| Formula | Symmetry | Case | Theory | Remark | Result |
|---|---|---|---|---|---|
| Zr<sub>2</sub>TaTe<sub>6</sub> | C2/m | +4.5% shear strain between [100] and [010] | OFR2 | - | density of states within about 0.2 eV of the Fermi level 0.466 states/eV per atom |
| Hf<sub>3</sub>SiC | Cmcm | -0.8% biaxial strain in the (001) plane | mTASK | - | density of states within about 0.2 eV of the Fermi level 0.426 states/eV per atom |
| RhCo<sub>5</sub>Ni<sub>4</sub> | P3m1 | -2.25% biaxial strain in the (0001) plane, other dimensions held | GGA-PBEsol | - | density of states within about 0.2 eV of the Fermi level 1.076 states/eV per atom; spin polarisation near the Fermi level -53.15 %; largest spin moment on one atom 1.713 μB; energy relative to the unstrained cell 22.22 meV/atom; mean in-plane stress, positive in tension -15.16 GPa |
| Ba2ScAuSe6 | Fm-3m | - | r²SCAN | - | density of states within about 0.2 eV of the Fermi level 0.635 states/eV per atom |
| gamma′-TaCo<sub>3</sub> | - | +2.25% shear strain between [001] and [110] | MS0 | - | density of states within about 0.2 eV of the Fermi level 0.536 states/eV per atom; mean Fermi velocity 3.229 10⁵ m/s; energy relative to the unstrained cell 3.667 meV/atom; shear stress 4.508 GPa |
| La2OsIrSi4 | Amm2, #38 | - | vdW-DF-C09 | - | density of states within about 0.2 eV of the Fermi level 0.446 states/eV per atom |
| Sc<sub>5</sub>P<sub>4</sub>S | I4/mmm | - | r2SCAN+SOC | - | density of states within about 0.2 eV of the Fermi level 0.189 states/eV per atom |
| Co2NiPtAl4 | Pmm2 | - | DFT-LDA | - | density of states within about 0.2 eV of the Fermi level 0.674 states/eV per atom; spin polarisation near the Fermi level -0.70 %; largest spin moment on one atom 0.142 μB |
| Co<sub>4</sub>Ni<sub>3</sub>Ir | P2/m | - | vdW-DF2 | - | density of states within about 0.2 eV of the Fermi level 1.134 states/eV per atom; spin polarisation near the Fermi level -55.78 %; largest spin moment on one atom 1.740 μB |
| Mg<sub>4</sub>ZrAg<sub>5</sub> | P4/mmm | - | N12-SX | - | density of states within about 0.2 eV of the Fermi level 0.359 states/eV per atom |
| LaCo | P6<sub>3</sub>/mmc | - | r²SCAN | - | density of states within about 0.2 eV of the Fermi level 0.594 states/eV per atom; mean Fermi velocity 4.387 10⁵ m/s; spin polarisation near the Fermi level 17.15 %; largest spin moment on one atom 1.201 μB |
| Nb<sub>2</sub>Ru<sub>5</sub>Al | Pmmm | on the lattice of Nb2Ru5Co | r²SCAN | - | density of states within about 0.2 eV of the Fermi level 0.884 states/eV per atom |
| RuMo<sub>4</sub>Ni | P3m1 | at 5 GPa | r²SCAN | - | density of states within about 0.2 eV of the Fermi level 0.876 states/eV per atom |
| Ti2CoPd2Si4 | P-3m1 | -0.8% uniaxial strain along [11-20] | v2-sregTM | - | density of states within about 0.2 eV of the Fermi level 0.590 states/eV per atom |
| FeIrPt6 | I4/mmm | +2% biaxial strain in the (001) plane | DFT-LDA | - | density of states within about 0.2 eV of the Fermi level 0.949 states/eV per atom; spin polarisation near the Fermi level 11.32 %; largest spin moment on one atom 2.937 μB; energy relative to the unstrained cell 12.84 meV/atom; mean in-plane stress, positive in tension 6.960 GPa |
| Cr3Ir | Pm-3m | - | HSE | - | density of states within about 0.2 eV of the Fermi level 0.732 states/eV per atom; mean Fermi velocity 6.017 10⁵ m/s |
| Zn<sub>3</sub>PrBi<sub>2</sub> | P-3m1 | - | HSE | - | density of states within about 0.2 eV of the Fermi level 0.341 states/eV per atom; spin polarisation near the Fermi level 8.93 %; largest spin moment on one atom 1.942 μB |
| TaAu<sub>2</sub> | P6/mmm | - | GGA-PBEsol | - | density of states within about 0.2 eV of the Fermi level 0.320 states/eV per atom; mean Fermi velocity 6.351 10⁵ m/s; shear modulus (Hill average) 68.99 GPa; Young's modulus (Hill average) 187.1 GPa; elastic constant C11 347.7 GPa; elastic constant C12 191.0 GPa |
| beta-tungsten | - | -1.5% uniaxial strain along [110] | HSE | doubtful | density of states within about 0.2 eV of the Fermi level 0.166 states/eV per atom |
| Ca<sub>2</sub>IrNi<sub>3</sub>P<sub>4</sub> | P-4m2 | - | HSE | - | density of states within about 0.2 eV of the Fermi level 0.426 states/eV per atom |
| A7 phosphorus | - | -3% biaxial strain in the (0001) plane, other dimensions held | MS-B86bl | - | density of states within about 0.2 eV of the Fermi level 0.199 states/eV per atom; mean Fermi velocity 7.399 10⁵ m/s |
| Ti<sub>2</sub>Co<sub>3</sub>Zn | R-3m | - | WC | - | density of states within about 0.2 eV of the Fermi level 1.336 states/eV per atom |
| IrPd7 | Fm-3m | - | HSE | - | density of states within about 0.2 eV of the Fermi level 0.741 states/eV per atom |
| ordered Sr<sub>0.5</sub>Ca<sub>0.5</sub>AuSi | P-3m1 | - | OFR2 | - | density of states within about 0.2 eV of the Fermi level 0.659 states/eV per atom |
| BaLaFeTaO6 | Cm | - | GGA-PBEsol | - | density of states within about 0.2 eV of the Fermi level 0.417 states/eV per atom; spin polarisation near the Fermi level -100 %; largest spin moment on one atom 3.571 μB |
| Y<sub>6</sub>Te<sub>2</sub>S | C2/m | on the lattice of In6Te2S | vdW-DF-C09 | - | density of states within about 0.2 eV of the Fermi level 1.015 states/eV per atom |
| TiCu<sub>3</sub> | Fm-3m | - | r²SCAN | - | density of states within about 0.2 eV of the Fermi level 0.718 states/eV per atom; mean Fermi velocity 3.453 10⁵ m/s |
| TiIrCuIn | F-43m | -0.8% biaxial strain in the (111) plane | GGA-PBEsol | - | density of states within about 0.2 eV of the Fermi level 0.847 states/eV per atom; mean Fermi velocity 2.853 10⁵ m/s; energy relative to the unstrained cell 1.672 meV/atom; mean in-plane stress, positive in tension -2.091 GPa |
| Zr<sub>2</sub>Nb<sub>3</sub>Cr | R-3m | - | r²SCAN | - | density of states within about 0.2 eV of the Fermi level 1.473 states/eV per atom |
| V<sub>5</sub>Pd<sub>2</sub> | I4/mmm | - | GGA-PBEsol | - | density of states within about 0.2 eV of the Fermi level 1.000 states/eV per atom |
| In<sub>3</sub>GaNAs<sub>3</sub> | R3m | - | GGA-PBEsol | - | density of states within about 0.2 eV of the Fermi level 0.138 states/eV per atom |
| Fe<sub>4</sub>Co<sub>5</sub> | I4/mmm | - | HSE12s | - | density of states within about 0.2 eV of the Fermi level 0.267 states/eV per atom; spin polarisation near the Fermi level -13.40 %; largest spin moment on one atom 3.449 μB |